Simulation summary

## isolated slab with 10 metal-atom layers built from bulk ferroelectric Pca21 Hf₀.₅Zr₀.₅O₂ in the (110) orientation, Ps along c, interleaved Hf and Zr atomic layers, nothing adsorbed
one-shot HSE06 on r2SCAN+rVV10 orbitals and geometries results
remark: this method missed its lab check; the k-mesh can miss a band edge
ionisation energy I from bulk Ev (mean of top and bottom faces): 6.91 eV

## α-alumina, defect pair of silicon on the aluminum site and nitrogen on the oxygen site, charge 0, C1 symmetry, local vibrational mode: the only one, mainly a stretch of Si-N
HSE06 at r2SCAN's lattice results
remark: its lab check passed, but had no case like this
ω_harm: 967 cm⁻¹

## zinc-blende SiGe (F-43m), Nb on Si's site, an ordered alloy, net spin 1 μB at charge 0 and 2 μB at charge -1
DD-r2SCAN results
remark: such values missed their lab check
emission FWHM at 0 K for electron capture in charge state 0: 0.06 eV
emission FWHM at 0 K for hole capture in charge state -1: 0.06 eV

## As_N substitutional defect at the 180° DW on (213̄0) in wz-AlN, IDB* with kinks 2.5 u.c. apart, migration step = shift of the existing kinks, q = 0, A_wall = 82 Å² per defect
r2SCAN+rVV10 results
remark: not checked against measurements
easier-direction activation barrier for a domain-wall step across the defect: 0.795 eV
energy barrier for the DW to step through the point defect, hard direction of motion: 0.814 eV
highest overall energy barrier for domain-wall motion past the defect in the easier direction: 1.250 eV
maximum cumulative energy rise as the domain wall passes the defect, harder direction: 1.300 eV
total barrier to moving the same area of domain wall with no defect present: 1.025 eV

## gas-phase reaction SiF3(NEtMe) → SiHF3 + MeN=CHMe
transition-state theory on r2SCAN-D4//PBE0-D3(BJ) results
remark: not checked against measurements
log10 k_uni (s⁻¹) in the high-pressure limit at 200 °C: -17.5
log10 k_uni (s⁻¹) in the high-pressure limit at 300 °C: -12.2
log10 k_uni (s⁻¹) in the high-pressure limit at 400 °C: -8.4

## MoF₂⁺ formation from gas-phase MoOF₂ (e⁻ + MoOF₂ → MoF₂⁺ + O + 2e⁻)
B2GP-PLYP-D3(BJ)//ωB97X-D3(BJ) results
remark: not checked against measurements
thermochemical threshold at 0 K: 15.69 eV

## reaction of adsorbed MoF₅ with adsorbed SiH₃ to form adsorbed MoF₄ and SiH₃F on Mo(110)
RPBE//rev-vdW-DF2 results
remark: this method puts whole depositions too far uphill
ΔrE for separately adsorbed species: -0.75 eV

## a Si vacancy with added 2 H near the interface of SiO2 on 4H-SiC(11-20), 2.3 Å into the 4H-SiC from interface 1
HSE06 results
remark: one site in one model
total spin magnetisation in charge state -2: 0.00 μB

## elementary step Ir(CH₃CH(CH₂)CH₃)F₅* + H* → IrF₅* + CH₃CH(CH₃)CH₃* over IrAl(110) with mixed Al/Ir termination
r2SCAN+rVV10//rev-vdW-DF2 results
remark: this method puts whole depositions too far uphill; a bond is so stretched that an adsorbate may be little more than its pieces
ΔrE for separately adsorbed species: -0.28 eV

## gaseous SnEt3⁺, cation of: triethyltin
ωB97M-V//ωB97X-D3(BJ) results
ground-state spin multiplicity (2S + 1): 1

## amorphous Ta₂O₅ with 4.7 OH/nm², tricarbonyl(trimethylenemethane)ruthenium adsorbed on a full inhibitor layer of trimethoxy(propyl)silane (bound by Si(nPr)(OMe)3 + H* → SiC5H13O2* + CH4O; 1.6 per nm²), 1.27 nm² slab cell, gas phase at 10 Pa
transition-state theory on ωB97M-V//r2SCAN+rVV10 results
remark: not checked against measurements; one patch of a glass that a learned potential made; the slab has a lower form; with estimated vibrations
log₁₀ of the equilibrium fractional surface coverage of the undissociated molecule at 250 °C, reactions excluded: -7.5

## a-In-Zn-O (cation ratio In:Zn = 1:3), O atom (bonded to 1 In and 3 Zn; 3.51 Å from the defect) at interstitial H (charge +1; as a hydroxyl; nearest metals Zn at 2.5 Å, Zn at 2.5 Å, Zn at 2.5 Å, Zn at 2.6 Å and Zn at 2.7 Å)
HSE06 on r2SCAN geometries results
remark: such values missed their lab check; a learned potential made the glass; the sign means little, as η is near 1
¹⁷O quadrupole coupling C_Q (eQV_zz/h): -1.77 MHz